| Compound | Space group | Method | Magnetic anisotropy constant [MJ/m³] | Magnetic anisotropy energy [meV per magnetic atom] |
|---|---|---|---|---|
| Ti3Fe2Ga | P4/mmm, #123 | r²SCAN + SOC | 0.063 | 0.017 |
| Zr6MnAu2 | P-62m | r²SCAN + SOC | -0.16 | -0.18 |
| VMo3Cr4 | Pmmm, #47 | r²SCAN + SOC | 0.047 | 0.0062 |
| Mn2Co4Ga2C | I4/mmm, #139 | r²SCAN + SOC | -0.056 | -0.0059 |
| TaVFe2 | P4/mmm | r²SCAN + SOC | -1.46 | -0.16 |
| Ni5Zn | C2/m, #12 | r²SCAN + SOC | 0.038 | 0.0031 |
| MgAl4VO8 | R3m, #160 | r²SCAN + SOC | -0.063 | -0.052 |
| MnRhPtGa | Pmmm | r²SCAN + SOC | 0.0080 | 0.0029 |
| TiCo5Ga4 | P4/mmm, #123 | r²SCAN + SOC | 0.0098 | 0.0015 |
| CoRhIr6 | P4/mmm, #123 | r²SCAN + SOC | 0.21 | 0.15 |
| MgTi4 | Immm, #71 | r²SCAN + SOC | 0.014 | 0.0039 |
| SrCr2SnO6 | R3, #146 | r²SCAN + SOC | -0.082 | -0.029 |
| LaMgCo2 | Amm2, #38 | r²SCAN + SOC | 0.058 | 0.014 |
| Sc3FeRu2 | P4/mmm, #123 | r²SCAN + SOC | -0.60 | -0.37 |
| MoCr3Ga2C2 | P3m1, #156 | r²SCAN + SOC | -0.16 | -0.032 |
| Co2ZnIn5 | P42/m | r²SCAN + SOC | -0.19 | -0.094 |